Relaxed structures from a DFT study of SF6 adsorbed on bare hexagonal La2O3(0001)

They can include metastable forms and reference structures, such as a clean host or a free molecule. Learned potentials proposed many of the starting structures, and made any amorphous part.

A slab (F6La36O54S), relaxed in r2SCAN+rVV10 with the first 45 atoms held:
97
Lattice="11.7859 0 0 -5.893 10.2069 0 0 0 31" pbc="T T F"
O 1.963 1.134 5
O 5.891 1.134 5
O 9.82 1.134 5
O -0.001 4.536 5
O 3.927 4.536 5
O 7.856 4.536 5
O -1.966 7.938 5
O 1.963 7.938 5
O 5.891 7.938 5
La -0.001 2.267 5.603
La 3.928 2.267 5.603
La 7.856 2.267 5.603
La -1.965 5.67 5.603
La 1.963 5.67 5.603
La 5.892 5.67 5.603
La -3.93 9.072 5.603
La -0.001 9.072 5.603
La 3.928 9.072 5.603
O 3.926 0 7.106
O 7.855 0 7.106
O 11.784 0 7.106
O 1.962 3.402 7.106
O 5.891 3.402 7.106
O 9.819 3.402 7.106
O -0.002 6.805 7.106
O 3.926 6.805 7.106
O 7.855 6.805 7.106
La 1.96 1.131 8.585
La 5.888 1.131 8.585
La 9.817 1.131 8.585
La -0.005 4.533 8.585
La 3.924 4.533 8.585
La 7.853 4.533 8.585
La -1.969 7.936 8.585
La 1.96 7.936 8.585
La 5.888 7.936 8.585
O -0.004 2.265 9.241
O 3.924 2.265 9.241
O 7.853 2.265 9.241
O -1.968 5.668 9.241
O 1.96 5.668 9.241
O 5.889 5.668 9.241
O -3.933 9.07 9.241
O -0.004 9.07 9.241
O 3.924 9.07 9.241
O 1.959 1.131 11.029
O 5.889 1.132 11.028
O 9.817 1.132 11.027
O -0.006 4.533 11.03
O 3.924 4.534 11.024
O 7.854 4.533 11.027
O -1.969 7.935 11.029
O 1.961 7.936 11.025
O 5.887 7.936 11.022
La -0.005 2.264 11.684
La 3.924 2.268 11.682
La 7.854 2.265 11.683
La -1.969 5.668 11.684
La 1.961 5.668 11.682
La 5.889 5.669 11.682
La -3.937 9.068 11.681
La -0.002 9.069 11.681
La 3.925 9.069 11.682
O 1.967 3.403 13.16
O 5.886 3.403 13.162
O 9.813 3.396 13.16
O 0.003 6.807 13.159
O 3.927 6.803 13.164
O 7.841 6.805 13.157
O -1.968 10.204 13.166
O 1.961 10.2 13.162
O 5.886 10.194 13.158
La 1.964 1.129 14.66
La 5.886 1.13 14.663
La 9.816 1.13 14.662
La -0.003 4.534 14.661
La 3.925 4.533 14.666
La 7.85 4.533 14.662
La -1.968 7.941 14.659
La 1.959 7.936 14.665
La 5.888 7.935 14.666
O 0 2.259 15.25
O -1.973 5.676 15.246
O 3.924 2.265 15.271
O 7.848 2.263 15.261
O 1.96 5.668 15.267
O 5.89 5.666 15.274
O -3.933 9.07 15.269
O -0.004 9.07 15.272
O 3.924 9.072 15.272
F 9.728 3.363 17.445
F -0.12 4.48 17.601
F -0.383 2.532 18.648
S -1.17 3.89 18.638
F -1.95 5.252 18.612
F 9.582 3.308 19.667
F -0.278 4.419 19.818

A slab (F6La36O54S), relaxed in r2SCAN+rVV10 with the first 45 atoms held:
97
Lattice="11.7859 0 0 -5.893 10.2069 0 0 0 31" pbc="T T F"
O 1.963 1.134 5
O 5.891 1.134 5
O 9.82 1.134 5
O -0.001 4.536 5
O 3.927 4.536 5
O 7.856 4.536 5
O -1.966 7.938 5
O 1.963 7.938 5
O 5.891 7.938 5
La -0.001 2.267 5.603
La 3.928 2.267 5.603
La 7.856 2.267 5.603
La -1.965 5.67 5.603
La 1.963 5.67 5.603
La 5.892 5.67 5.603
La -3.93 9.072 5.603
La -0.001 9.072 5.603
La 3.928 9.072 5.603
O 3.926 0 7.106
O 7.855 0 7.106
O 11.784 0 7.106
O 1.962 3.402 7.106
O 5.891 3.402 7.106
O 9.819 3.402 7.106
O -0.002 6.805 7.106
O 3.926 6.805 7.106
O 7.855 6.805 7.106
La 1.96 1.131 8.585
La 5.888 1.131 8.585
La 9.817 1.131 8.585
La -0.005 4.533 8.585
La 3.924 4.533 8.585
La 7.853 4.533 8.585
La -1.969 7.936 8.585
La 1.96 7.936 8.585
La 5.888 7.936 8.585
O -0.004 2.265 9.241
O 3.924 2.265 9.241
O 7.853 2.265 9.241
O -1.968 5.668 9.241
O 1.96 5.668 9.241
O 5.889 5.668 9.241
O -3.933 9.07 9.241
O -0.004 9.07 9.241
O 3.924 9.07 9.241
O 1.961 1.131 11.03
O 5.888 1.131 11.027
O 9.817 1.132 11.024
O -0.005 4.533 11.025
O 3.924 4.533 11.028
O 7.854 4.533 11.021
O -1.969 7.937 11.027
O 1.96 7.936 11.028
O 5.889 7.936 11.029
La -0.005 2.266 11.683
La 3.925 2.265 11.684
La 7.853 2.267 11.682
La -1.97 5.667 11.682
La 1.958 5.666 11.681
La 5.892 5.666 11.681
La -3.932 9.069 11.684
La -0.005 9.07 11.683
La 3.924 9.072 11.682
O 7.855 0.001 13.162
O 11.774 0.001 13.16
O 1.954 3.404 13.16
O 5.899 3.402 13.158
O 9.815 3.401 13.163
O -0.006 6.798 13.163
O 3.924 6.802 13.166
O 7.856 6.79 13.157
O -1.964 10.202 13.16
La 1.958 1.133 14.66
La 5.891 1.131 14.662
La 9.817 1.131 14.666
La -0.004 4.534 14.665
La 3.924 4.538 14.66
La 7.853 4.533 14.666
La -1.967 7.934 14.662
La 1.962 7.935 14.663
La 5.884 7.933 14.659
O 3.928 2.273 15.249
O -3.938 9.063 15.247
O -0.004 2.265 15.267
O 7.852 2.264 15.273
O -1.968 5.669 15.273
O 1.96 5.668 15.271
O 5.889 5.668 15.27
O 0 9.068 15.262
O 3.924 9.07 15.271
F -1.9 10.152 17.45
F 2.056 1.065 17.598
S 3.091 0.457 18.639
F 3.874 1.818 18.643
F -3.592 9.307 18.62
F -1.782 10.065 19.673
F 2.185 0.971 19.816

A slab (F6La36O54S), relaxed in r2SCAN+rVV10 with the first 45 atoms held:
97
Lattice="11.7859 0 0 -5.893 10.2069 0 0 0 31" pbc="T T F"
O 1.963 1.134 5
O 5.891 1.134 5
O 9.82 1.134 5
O -0.001 4.536 5
O 3.927 4.536 5
O 7.856 4.536 5
O -1.966 7.938 5
O 1.963 7.938 5
O 5.891 7.938 5
La -0.001 2.267 5.603
La 3.928 2.267 5.603
La 7.856 2.267 5.603
La -1.965 5.67 5.603
La 1.963 5.67 5.603
La 5.892 5.67 5.603
La -3.93 9.072 5.603
La -0.001 9.072 5.603
La 3.928 9.072 5.603
O 3.926 0 7.106
O 7.855 0 7.106
O 11.784 0 7.106
O 1.962 3.402 7.106
O 5.891 3.402 7.106
O 9.819 3.402 7.106
O -0.002 6.805 7.106
O 3.926 6.805 7.106
O 7.855 6.805 7.106
La 1.96 1.131 8.585
La 5.888 1.131 8.585
La 9.817 1.131 8.585
La -0.005 4.533 8.585
La 3.924 4.533 8.585
La 7.853 4.533 8.585
La -1.969 7.936 8.585
La 1.96 7.936 8.585
La 5.888 7.936 8.585
O -0.004 2.265 9.241
O 3.924 2.265 9.241
O 7.853 2.265 9.241
O -1.968 5.668 9.241
O 1.96 5.668 9.241
O 5.889 5.668 9.241
O -3.933 9.07 9.241
O -0.004 9.07 9.241
O 3.924 9.07 9.241
O 1.945 1.124 11.034
O 9.827 1.127 11.034
O -0.002 4.54 11.008
O 3.938 4.538 10.988
O 7.852 4.531 11.001
O 1.936 7.948 11.036
O 5.888 1.097 11.081
O -1.96 7.944 11.052
O 5.897 7.966 11.063
La -0.007 2.314 11.666
La 3.903 2.302 11.702
La 7.864 2.295 11.685
La -1.977 5.634 11.7
La 1.983 5.639 11.7
La 5.886 5.65 11.73
La -0.008 9.05 11.671
La 3.89 9.045 11.658
La -3.905 9.066 11.678
O 5.896 3.393 13.107
O 2.076 3.542 13.132
O 5.832 10.056 13.133
O 3.815 0.031 13.247
O 7.959 0.006 13.217
O -2 3.467 13.159
O -0.013 6.725 13.183
O 7.839 6.733 13.19
O 3.932 6.795 13.167
O 0.085 1.139 13.855
La 5.909 1.106 14.556
La -1.955 7.87 14.641
La 1.951 7.911 14.644
La 0.011 4.571 14.748
La 9.628 1.004 14.801
La 3.808 4.458 14.818
La 7.895 4.495 14.758
La 5.871 7.805 14.814
La 2.219 0.988 14.986
O -0.013 9.059 15.191
O 7.766 2.23 15.282
O 5.861 5.588 15.334
O -1.951 5.691 15.313
O 1.928 5.753 15.321
O -3.909 8.915 15.342
O 3.901 8.975 15.346
O 4.107 2.218 15.375
F 1.464 3.051 15.947
F -1.281 2.931 16.103
F 0.159 0.637 16.737
F 9.976 1.179 17.777
S -0.428 1.931 17.921
F -1.139 2.945 18.979
F 0.081 1.002 19.091
